DFT results

InThMo2N5 (No. 129) was studied in r2SCAN meta-GGA, where its cell volume per atom equals 13.0 A^3/atom. Within r2SCAN+rVV10, Mg3O2S (No. 12) is found to have a heat of formation of -2.49 eV/atom.